{"compound": "ZnAs₂", "space_group": "P4₃2₁2, no. 96", "system": "(001)-oriented surface, 19.3-Å-thick slab", "experiment": "bulk ZnAs2 (P21/c): band gap 0.92 eV", "method": "HSEsol", "remark": "doubtful", "theoretical smallest direct gap [eV]": 2.126}
{"compound": "Ag3Cu4", "space_group": "I4/mmm", "system": "Ni substituting for Ag (12-fold site), 1 in 15", "method": "DFT-PBEsol", "substitution energy [eV]": 0.65}
{"compound": "Ba2CuTeO6", "space_group": "I4/mmm", "system": "neutral O interstitial, 30-atom cell", "method": "DFT-HSE06", "density of states within about 0.4 eV of the Fermi level [states/eV per atom]": 0.000, "net spin moment of the cell [μB]": 3, "largest spin moment on one atom [μB]": 0.803}
{"compound": "InGa5Al2N8", "space_group": "P3m1", "system": "neutral Cu interstitial, 48-atom cell", "method": "r2SCAN+D4", "remark": "doubtful: the moment doesn't fit the electron count, so bands are partly filled on this k-mesh", "net spin moment of the cell [μB]": 0.875, "largest spin moment on one atom [μB]": 0.076}
{"compound": "La₂AsSe", "space_group": "I4₁/amd, no. 141", "system": "(001)-oriented surface, 9.1-Å-thick slab", "method": "DFT-HSE06", "density of states within about 0.2 eV of the Fermi level [states/eV per atom]": 0.344}
{"compound": "InAuZr", "system": "film with its surfaces parallel to the (101̄0) planes, ≈12-Å-thick layer with the outermost Au substituted by Ag, indices in the ordered crystal's lattice basis", "method": "DFT-PBEsol", "mean distance to the nearest neighbour [Å]": 2.762, "height between the outermost atoms [Å]": 10.63, "distance from a replaced site to the nearest atom of the rest of the film [Å]": 2.719}
{"compound": "Al₂MgO₄ spinel", "system": "Ti-for-Al substitution, substituted fraction x = 1/16", "method": "PET-OMat-S+D3(BJ) (machine-learned potential)", "substitution energy [eV]": 0.96}
{"compound": "Ni5GaSe2", "space_group": "I4/mmm", "system": "sheet, 1 layer", "method": "DFT-HSE06", "density of states within about 0.2 eV of the Fermi level [states/eV per atom]": 0.283}
{"compound": "Al₂PtNiCo₃Ti₃", "space_group": "Cm, no. 8", "method": "DFT-r2SCAN", "volume [Å³/atom]": 13.3}
{"compound": "CrB-type GaLa", "system": "(100)-oriented surface, 8.9-Å-thick slab", "method": "DFT-r2SCAN", "density of states within about 0.2 eV of the Fermi level [states/eV per atom]": 0.887}
{"compound": "Sr2Pt4Zn3In", "space_group": "P-4m2", "system": "neutral In-on-Sr antisite, 30-atom cell", "method": "DFT-r2SCAN", "mean outward shift of the defect site's first shell of neighbours [Å]": -0.030, "largest shift of a host atom [Å]": 0.123}
{"compound": "SnLaSe", "space_group": "I4/mmm, no. 139", "method": "DFT-PBEsol", "bulk modulus [GPa]": 62}
{"compound": "KGeO₆I", "space_group": "P312, no. 149", "system": "(112̄0)-oriented surface, 5.0-Å-thick slab", "method": "DFT-r2SCAN", "surface energy [J/m2]": 0.84}
{"compound": "PtSeS", "space_group": "P2/m, no. 10", "method": "r2SCAN+D3(BJ)", "energy of mixing from PtS2 and PtSe2 in the R-3m structure [meV/atom]": 4.021}
{"compound": "Sr2Zn5Sn3", "space_group": "P4mm", "system": "neutral Sn vacancy (site 2 of 3), 30-atom cell, from the pure elements", "method": "DFT-PBEsol", "defect formation energy [eV]": 1.01}
{"compound": "PbSnGa₆Pt₄Ba₄", "space_group": "P1, no. 1", "method": "N12", "remark": "doubtful: it includes the strain energy of another functional's geometry", "energy of mixing from Ba2Pt2Ga3Sn and Ba2Pt2Ga3Pb in the Cm structure [meV/atom]": 0.241}